DFT results

r²SCAN ΔSCF on r²SCAN+rVV10 geometries run on (0001)-oriented wurtzite-phase ZnO, surface-hydroxylated to 5.6 bridging OH groups/nm², Zn atom (in C2H5OZn; bonded to O, and to 2 O of the surface) of the adsorbed product of the step O-ZnEt* + N2O → O-Zn(OEt)* + N2 (earlier: ZnEt2 binds at O-H and loses Et as C2H6), surface coverage 0.92 nm⁻² (remark: its lab check passed, but had no case like this; the slab has an unscreened polarization field; the slab's own field lowers the top's lines by roughly 0.2 eV against the substrate's; the product may have lower forms) finished: ΔBE(Zn 2p3/2) vs. the substrate peak = 0.70 eV, initial-state Zn 2p3/2 chemical shift referenced to the substrate signal = 0.66 eV